Calculated properties

- Mn2B2Si (space group Cmmm, No. 65), -0.8% biaxial strain in the (001) plane: DFT-r2SCAN unit-cell edge length a 2.871 Å, cell parameter along the b axis 10.55 Å, cell length c 2.725 Å, calculated density 6.420 g/cm^3, average nearest-neighbour interatomic distance 1.969 Å, minimum distance from Si to its nearest neighbors 2.172 Å
- 3R-silver aluminium oxide, +0.8% biaxial strain in the (10-10) plane: DFT-r2SCAN computed lowest direct band-gap energy E_dir 3.319 eV